gaseous Zr(vinyl)(OMe)3, name: trimethoxo(vinyl)zirconium by PBE0-D3(BJ)//ωB97X-D3(BJ) (remark: not checked against measurements) → vertical ionisation energy (VIE) 8.76 eV, adiabatic ionisation energy 7.89 eV
gaseous SbO, name: antimony monoxide by PBE0-D3(BJ)//ωB97X-D3(BJ) (remark: not checked against measurements) → vertical ionisation energy (VIE) 8.23 eV, adiabatic ionisation energy 8.19 eV, EA_vert 1.51 eV, adiabatic electron affinity (AEA) 1.61 eV, first VDE of the corresponding monoanion 1.65 eV
gaseous BH3(OMe2), name: (dimethyl ether)trihydridoboron by PBE0-D3(BJ)//ωB97X-D3(BJ) (remark: not checked against measurements) → vertical ionisation energy (VIE) 10.24 eV, adiabatic ionisation energy 8.75 eV
gaseous Ru(CO)4(N2), name: tetracarbonyl(dinitrogen)ruthenium by ωB97M-V//ωB97X-D3(BJ) (remark: not checked against measurements) → vertical ionisation energy (VIE) 8.22 eV, adiabatic electron affinity (anion is a weakly bound complex of fragments) 1.49 eV, vertical photodetachment energy of the anion (loosely associated fragments) 2.74 eV
gaseous SiCl2(NiPr2), name: dichloro(diisopropylamido)silicon by r2SCAN-D4//ωB97X-D3(BJ) (remark: not checked against measurements) → vertical ionisation energy (VIE) 7.43 eV, adiabatic ionisation energy 6.46 eV, EA_vert 0.92 eV, adiabatic electron affinity (AEA) 2.10 eV, first VDE of the corresponding monoanion 2.91 eV
gaseous SO, name: sulfur monoxide by PBE0-D3(BJ)//ωB97X-D3(BJ) (remark: not checked against measurements) → vertical ionisation energy (VIE) 10.66 eV, adiabatic ionisation energy 10.53 eV, EA_vert 0.89 eV, first VDE of the corresponding monoanion 1.22 eV
gaseous MoF3Cl3, name: trichlorotrifluoromolybdenum by B2GP-PLYP-D3(BJ)//ωB97X-D3(BJ) (remark: not checked against measurements; spin-contaminated) → vertical ionisation energy (VIE) 11.82 eV
gaseous SiHMe(OEt), name: ethoxohydrido(methyl)silicon by B2GP-PLYP-D3(BJ)//ωB97X-D3(BJ) (remark: not checked against measurements) → vertical ionisation energy (VIE) 7.46 eV, adiabatic ionisation energy 6.28 eV, EA_vert 0.27 eV, adiabatic electron affinity (AEA) 0.94 eV, first VDE of the corresponding monoanion 1.69 eV
gaseous HCHO, name: formaldehyde by CCSD(T)//ωB97X-D3(BJ) → vertical ionisation energy (VIE) 10.94 eV, adiabatic ionisation energy 10.85 eV
gaseous CoOCl, name: chlorooxocobalt by r2SCAN-D4//ωB97X-D3(BJ) (remark: not checked against measurements; the double hybrid and the other functionals disagree) → vertical ionisation energy (VIE) 10.90 eV
gaseous PbF2, name: lead difluoride by CCSD(T)//ωB97X-D3(BJ) (remark: not checked against measurements) → vertical ionisation energy (VIE) 11.83 eV, adiabatic ionisation energy 11.59 eV, EA_vert 1.09 eV, adiabatic electron affinity (AEA) 1.24 eV, first VDE of the corresponding monoanion 1.41 eV
gaseous GeMe3(OAc), name: (acetato)trimethylgermane by PBE0-D3(BJ)//ωB97X-D3(BJ) (remark: not checked against measurements) → vertical ionisation energy (VIE) 9.64 eV, adiabatic ionisation energy 8.69 eV
gaseous HfCl3, name: hafnium trichloride by r2SCAN-D4//ωB97X-D3(BJ) (remark: not checked against measurements) → vertical ionisation energy (VIE) 8.10 eV, adiabatic ionisation energy 7.78 eV, EA_vert 1.10 eV, adiabatic electron affinity (AEA) 1.10 eV, first VDE of the corresponding monoanion 1.23 eV
gaseous MeSH, name: methanethiol by ωB97M-V//ωB97X-D3(BJ) → vertical ionisation energy (VIE) 9.42 eV, adiabatic ionisation energy 9.34 eV
gaseous B(SH)3, name: tris(sulfanyl)borane by B2GP-PLYP-D3(BJ)//ωB97X-D3(BJ) (remark: not checked against measurements) → vertical ionisation energy (VIE) 9.74 eV, adiabatic ionisation energy 9.56 eV
gaseous Ta(NtBu)F, name: (tert-butylimido)fluorotantalum by ωB97M-V//ωB97X-D3(BJ) (remark: not checked against measurements; spin-contaminated) → vertical ionisation energy (VIE) 7.34 eV, adiabatic ionisation energy 7.19 eV, EA_vert 1.01 eV, adiabatic electron affinity (AEA) 1.35 eV, first VDE of the corresponding monoanion 1.79 eV
gaseous SnCl2, name: tin dichloride by r2SCAN-D4//ωB97X-D3(BJ) (remark: not checked against measurements) → vertical ionisation energy (VIE) 10.02 eV, adiabatic ionisation energy 9.82 eV, EA_vert 1.42 eV, adiabatic electron affinity (AEA) 1.65 eV, first VDE of the corresponding monoanion 1.77 eV
gaseous AlCl(AsH3), name: (arsine)chloroaluminium by ωB97M-V//ωB97X-D3(BJ) (remark: not checked against measurements) → vertical ionisation energy (VIE) 8.56 eV, adiabatic ionisation energy 7.84 eV, adiabatic electron affinity (AEA) 0.06 eV, first VDE of the corresponding monoanion 0.39 eV
gaseous ZrMeF2, name: difluoro(methyl)zirconium by PBE0-D3(BJ)//ωB97X-D3(BJ) (remark: not checked against measurements) → vertical ionisation energy (VIE) 7.60 eV, adiabatic ionisation energy 7.25 eV, EA_vert 0.64 eV, adiabatic electron affinity (AEA) 0.69 eV, first VDE of the corresponding monoanion 0.75 eV
gaseous Hnacnac, name: N,N'-dimethyl-2,4-pentanediimine (enamine) by ωB97M-V//ωB97X-D3(BJ) → vertical ionisation energy (VIE) 7.03 eV, adiabatic ionisation energy 6.85 eV
gaseous GaMe3(SMe2), name: (dimethyl sulfide)trimethylgallium by PBE0-D3(BJ)//ωB97X-D3(BJ) (remark: not checked against measurements) → vertical ionisation energy (VIE) 8.58 eV, adiabatic ionisation energy 7.60 eV, adiabatic electron affinity (anion is a weakly bound complex of fragments) 0.08 eV
gaseous SeH(iPr), name: hydrido(isopropyl)selenium by B2GP-PLYP-D3(BJ)//ωB97X-D3(BJ) → vertical ionisation energy (VIE) 8.66 eV
gaseous Rh(EtCp)(C2H4)2, name: (ethylcyclopentadienyl)bis(ethylene)rhodium by ωB97M-V//ωB97X-D3(BJ) (remark: not checked against measurements) → vertical ionisation energy (VIE) 7.22 eV, adiabatic ionisation energy 6.64 eV
gaseous IrO, name: iridium monoxide by PBE0-D3(BJ)//ωB97X-D3(BJ) (remark: not checked against measurements; a ground state's spin is unsure) → vertical ionisation energy (VIE) 9.28 eV, adiabatic ionisation energy 9.28 eV
gaseous SnOCl2, name: dichlorooxotin by CCSD(T)//ωB97X-D3(BJ) (remark: not checked against measurements) → vertical ionisation energy (VIE) 10.50 eV, adiabatic ionisation energy 10.04 eV, EA_vert 1.62 eV, adiabatic electron affinity (AEA) 2.93 eV, first VDE of the corresponding monoanion 4.11 eV
gaseous ZnF(NH2), name: amidofluorozinc by B2GP-PLYP-D3(BJ)//ωB97X-D3(BJ) (remark: not checked against measurements) → vertical ionisation energy (VIE) 10.02 eV, adiabatic ionisation energy 9.57 eV, adiabatic electron affinity (AEA) 0.24 eV, first VDE of the corresponding monoanion 1.32 eV
gaseous AlMe2(SH), name: dimethyl(sulfanyl)aluminium by CCSD(T)//ωB97X-D3(BJ) (remark: not checked against measurements) → vertical ionisation energy (VIE) 9.88 eV, adiabatic ionisation energy 9.30 eV, adiabatic electron affinity (AEA) 0.22 eV, first VDE of the corresponding monoanion 1.08 eV
gaseous ClNO, name: nitrosyl chloride by CCSD(T)//ωB97X-D3(BJ) (remark: not checked against measurements) → vertical ionisation energy (VIE) 11.30 eV, adiabatic IP (cation fragments into a weakly bound complex) 10.48 eV, EA_vert 0.98 eV, adiabatic electron affinity (anion is a weakly bound complex of fragments) 2.15 eV, vertical photodetachment energy of the anion (loosely associated fragments) 3.45 eV
gaseous RhMe, name: methylrhodium by r2SCAN-D4//ωB97X-D3(BJ) (remark: not checked against measurements; a ground state's spin is unsure) → vertical ionisation energy (VIE) 8.08 eV, adiabatic ionisation energy 7.99 eV, EA_vert 0.90 eV, adiabatic electron affinity (AEA) 0.93 eV
gaseous NbCl, name: niobium monochloride by r2SCAN-D4//ωB97X-D3(BJ) (remark: not checked against measurements) → vertical ionisation energy (VIE) 7.38 eV, adiabatic ionisation energy 7.30 eV, EA_vert 0.78 eV
gaseous ZrCpF2, name: (cyclopentadienyl)difluorozirconium by B2GP-PLYP-D3(BJ)//ωB97X-D3(BJ) (remark: not checked against measurements) → vertical ionisation energy (VIE) 6.84 eV, adiabatic ionisation energy 6.78 eV, EA_vert 0.39 eV, adiabatic electron affinity (AEA) 0.49 eV, first VDE of the corresponding monoanion 0.54 eV
gaseous SnH2I, name: dihydridoiodotin by PBE0-D3(BJ)//ωB97X-D3(BJ) (remark: not checked against measurements) → vertical ionisation energy (VIE) 8.26 eV, adiabatic ionisation energy 7.56 eV, adiabatic electron affinity (AEA) 2.61 eV